Formula & Case & Method & Remark & Result \\
\hline
a-SiO2 with 4.1 F/nm² & reaction F* + aniline → NHPh* + HF, surface cell area 1.45 nm², p = 10 Pa & transition-state theory on optB88-vdW//r2SCAN+rVV10 & not checked against measurements; one patch of a glass that a learned potential made; the slab has a lower form & Arrhenius activation energy of desorption of the gaseous product (250 °C) 0.28 eV; log10 of the rate constant of desorption of the gaseous product in s⁻¹ (250 °C) 12.3 \\
NH2/NH-terminated a-Si3N4 (4.3 and 4.3 nm⁻², respectively) versus OH-terminated a-SiO2 (4.1 nm⁻²) & initial uptake of MoCl5 after the inhibitor acetylacetone (enol) (100 Pa; a full layer wherever it stays), precursor partial pressure 10 Pa & transition-state theory on rev-vdW-DF2//r2SCAN+rVV10 (no better than guessing on published processes) & this method missed its lab check on sticking probabilities; first steps on ideal surfaces, not a film's selectivity; one patch of a glass that a learned potential made; the slab has a lower form; this approach missed its lab check on selectivity; uptake on Si3N4 may be too high; uptake on SiO2 may be too low & log10 of the uptake rate on Si3N4 over that on SiO2 (250 °C) 2.0; log10 of the uptake rate on Si3N4 over that on SiO2 (400 °C) 2.0 \\